Calculated properties

[transition-state theory on r2SCAN+rVV10] single Cr adatom on Si(100)-(2×1):Cl (1 Cl per Si dimer atom) (remark: this method missed its lab check on barriers; the adatom is metastable, as it's lower once it enters or rearranges the surface; may depend on the cell and k-mesh): adatom hop rate per path along the easy diffusion direction at 25 °C = 5.2e+08 s⁻¹, adatom hop rate per path along the easy diffusion direction at 100 °C = 2.3e+09 s⁻¹, adatom hop rate per path along the easy diffusion direction at 250 °C = 1.3e+10 s⁻¹, adatom hop rate per path along the easy diffusion direction at 400 °C = 3.2e+10 s⁻¹
[r2SCAN+rVV10] hydroxylated (0001) surface of α-Al2O3 with a bridging OH density of 15.3 nm⁻², C atom (in C6H14O3V; bonded to 3 H and C; one of 4 alike) of the adsorbed product of the step O-H* + VO(OiPr)3 → O-VO(OiPr)2* + iPrOH, surface concentration Γ = 0.73 nm⁻² (remark: the product may have lower forms): bond length d(C-H) = 1.09 Å, internuclear distance of the carbon-carbon bond = 1.52 Å, perpendicular height above the outermost heavy atom of the adsorbate-free substrate = 4.9 Å
[finite-field PBEsol] OH-terminated α-cristobalite SiO2(101) with 4.9 single Si-OH groups per nm², those unreacted O-H bonds that were held in place (5 per cell) around the step O-MoCl4* + N2H4 → O-MoCl3(NHNH2)* + HCl (earlier: MoCl5 binds at O-H and loses Cl as HCl), cell covering 1.6 square nanometres (remark: not checked against measurements; each bond is taken as a local mode): ΣI_IR of their stretches (before the step, E ∥ surface normal) = 46 km/mol
[r2SCAN meta-GGA] HfO2 [Pca21], N on O's site next to Si on Hf's site, charge +3, at a 3-fold site of O, C1 symmetry, local vibrational mode: the 2nd highest of 2 (remark: its lab check passed, but had no case like this): isotopic shift Δν in the harmonic approximation (³⁰Si relative to ²⁸Si at the Si atom of the defect) = -8.8 1/cm, harmonic wavenumber shift Δν for ¹⁸O-for-¹⁶O substitution at one oxygen atom 1.69 Å from the defect's silicon = -16.9 1/cm
[rev-vdW-DF2] Ge(111), with one H on each top Ge atom, ordered monolayer of the alkene C20H40 (Ge-H* + R-CH=CH2 → Ge-CH2CH2R*, R = octadecyl), 4.81 molecules per nm², 2 per cell (remark: not checked against measurements): per-molecule reaction energy ΔEr (from the uncoated surface and gaseous reactant, ΔEr < 0 favorable) = -2.85 eV, SAM formation energy per area vs the unfunctionalized surface and gas-phase precursor (favorable when negative) = -13.7 eV/nm²
[rev-vdW-DF2] RuO(cymene) adsorbed on Ru(10-15) precovered with 8.9 O per nm², 1.69 nm² cell, cymene: p-cymene (remark: this method missed its lab check on clean surfaces; the layer rearranges into a higher form than its reference, and a lower one may exist; the layer has a lower arrangement that the search missed; the search may have missed a lower arrangement of the layer): E_f (vs. Ru(s), CH4(g), H2O(g), H2(g)) = 7.27 eV
[HISS] As replacing In near the interface of HfO2 on In-terminated InAs(001), 6.7 Å into the InAs from interface 2, the lower cation-terminated (001) face of InAs against HfO2, at a site bonded to 4 As (remark: one site in one model; one charge is only metastable; the same calculation in HSE06 missed its lab check): E(+1/0) − EV, with EV of InAs = 0.74 eV
[PBEsol on HSE06 geometries] w-AlN, vacancy on the aluminum sublattice neighboring a sulfur-on-nitrogen substitution (VAl–SN), charge 0, spin 1, about Cs symmetry, nucleus: Al with 3 N at 1.86 to 1.87 Å and 1 S at 2.25 Å, 3.83 Å from the atom with the most spin, mean of 2 alike (remark: the isotropic part lacks core polarization): isotropic hyperfine parameter a for ²⁷Al = 1.98 MHz, axial part b of the aluminum-27 hyperfine interaction (A∥ = A_iso + 2b) = 1.00 MHz
[r2SCAN meta-GGA] amorphous Ga-Zn mixed oxide with a molar Ga-to-Zn ratio of 1:1, O atom (bonded to 2 Ga and 1 Zn; 3.09 Å from the defect) at interstitial H (charge +1; as a hydroxyl; nearest metals Ga at 2.3 Å, Ga at 2.3 Å, Zn at 2.4 Å, Ga at 2.7 Å and Zn at 3.0 Å) (remark: not checked against measurements; a learned potential made the glass; includes a lasting rearrangement of the glass; without the cell's charged background, about 0.2 eV higher per unit of positive charge; with the core hole its sign may differ): initial-state chemical shift of the O 1s binding energy from its mean in the defect-free film = 0.19 eV, initial-state chemical shift of the O 1s XPS binding energy from the same atom's defect-free value = -0.04 eV
[r2SCAN meta-GGA] amorphous In-Ga-Zn oxide (In:Ga:Zn = 10:1:1), In atom (bonded to 5 O; 3.00 Å from the defect) at an O vacancy holding two H (charge +2; as one H on metal and a hydroxyl; the missing O was bonded to 3 In and 1 Ga; nearest metals Ga at 1.8 Å, In at 2.2 Å, In at 2.5 Å, In at 2.8 Å and In at 3.6 Å) (remark: not checked against measurements; a learned potential made the glass; includes a lasting rearrangement of the glass; without the cell's charged background, about 0.2 eV higher per unit of positive charge; with the core hole its sign may differ): initial-state chemical shift of the In 1s binding energy from its mean in the defect-free film = 0.00 eV, initial-state chemical shift of the In 1s XPS binding energy from the same atom's defect-free value = 0.29 eV
[RPBE//r2SCAN+rVV10] bare GaSb(110) slab, etch step CH3Cl(g) → CH3 (on 1 Sb) + Cl (on 1 Ga) (CH3Cl breaking its C-Cl bond), computational cell spanning 1.58 nm² in the surface plane (remark: not checked against measurements): E_ads = E(surface + reactant) − E(surface) − E(reactant) = 0.10 eV, energy of reaction (infinitely separated reactants to product) = -0.72 eV
[r2SCAN meta-GGA] 4H-SiC, carbon self-interstitial neighboring a vanadium-on-silicon substitution, 4H polytype, charge +3, Cs symmetry, local vibrational mode: the highest of 4, an asymmetric C-C-C stretch: vibrational frequency in the harmonic approximation = 1394 1/cm, harmonic LVM frequency (defect carbon as ¹³C instead of ¹²C) = 1358 1/cm, harmonic frequency with one ¹²C atom 1.41 Å from the defect's C replaced by ¹³C = 1383 1/cm
[RPBE on r2SCAN geometries] Bi_Ta in a-TaN, average over sites (remark: not checked against measurements; a learned potential made the glass; some hops differ from the host atom's; only 1 site gave a value; sites were chosen for an easy hop of the host's atom): E_bind to an adjacent Ta vacancy (> 0 for attraction) = 0.87 eV
[HSE06 hybrid DFT] N_O with added H near the a-SiO2/a-InGaZnO4 interface, 1.1 Å deep in a-InGaZnO4, measured from interface 2 (remark: one site in one model; includes a wider rearrangement of the stack; an unsure charge correction; the passivant doesn't stay bonded at the defect; not checked against measurements): Eb(H) at EF = EV of a-InGaZnO4 (vs. free H atom, Eb > 0 means bound) = 4.51 eV, H binding energy with EF at midgap of a-InGaZnO4 (free-atom reference, positive = bound) = 3.20 eV
[PBEsol on r2SCAN+rVV10 geometries] a free-standing (001) film of 10 cation layers cut from rutile (P42/mnm) GeO2, 2×2 cell, with 4 H2O taken up on each face per 78 Å² cell (remark: not checked against measurements; sensitive to the arrangement of H): absolute difference in E_vac between the top and bottom surfaces = 0.00 eV
[HISS] Si on Ga's site near the interface of Si3N4 on the polar faces of Al0.25Ga0.75N, 1.5 Å into the Al0.25Ga0.75N from interface 2, the N face, (000-1), of Al0.25Ga0.75N against Si3N4, at a site bonded to 4 N (remark: one site in one model; one charge is only metastable; the same calculation in HSE06 missed its lab check): E(+1/-1) − EV, with EV of Al0.25Ga0.75N = 4.63 eV